Simulation summary

At the GGA-PBEsol level, Mg2CoPtCu4 in I4/mmm (remark: not the ground state) shows a transverse speed of sound in a polycrystal of 2.646 km/s and an elastic Debye temperature of 375.1 K.

At the PET-OMat-S (machine-learned potential) level, ZnBiS2I in C2/m shows a shear modulus (Hill average) of 15.22 GPa, a Young's modulus (Hill average) of 37.46 GPa, a Poisson's ratio (Hill average) of 0.231, a longitudinal speed of sound in a polycrystal of 2.705 km/s, a transverse speed of sound in a polycrystal of 1.601 km/s and an elastic Debye temperature of 178.1 K.

According to GGA-PBEsol, ScHfRhZn in P4mm (remark: doubtful) has a density of states within about 0.2 eV of the Fermi level of 0.835 states/eV per atom and a mean Fermi velocity of 2.930 10⁵ m/s.

According to rMS-RPBEl, Tl4SiGe3P4 in Cm has a volume of 26.1 Å³/atom.